Li3MgLa2Pd4 (C222) / PET-MAD-S 1.6 (machine-learned potential) / bulk modulus K 59 GPa
orthorhombic Ti2TaGe6 (No. 21) / PBEsol / bulk modulus K 142 GPa
Rb2KTcO4 (I-4) / MACE-MPA-0 (machine-learned potential) / bulk modulus K 26 GPa
monoclinic Hf2SnS4Se2 (No. 8) / HSE06+D3(BJ) / bulk modulus K 41 GPa
trigonal NbTi5C6 (No. 164) / PET-MAD-S 1.6 (machine-learned potential) / bulk modulus K 246 GPa
tetragonal Cs2SiCl5I (No. 107) / PBEsol / bulk modulus K 11 GPa
cubic Cs3SO4F (No. 215) / PBEsol / bulk modulus K 27 GPa
trigonal PtNiCuAl3 (No. 156) / PBEsol / bulk modulus K 168 GPa
BaGa3Cd (I4mm) / PET-OMAD-S (machine-learned potential) / bulk modulus K 45 GPa
rhombohedral HfNbP2 (No. 160) / MACE-MPA-0 (machine-learned potential) / bulk modulus K 127 GPa
cubic AgMgRhH6 (No. 216) / PBEsol / bulk modulus K 79 GPa
orthorhombic K4Ca2Cd2Bi3Sb (No. 42) / HISS / bulk modulus K 21 GPa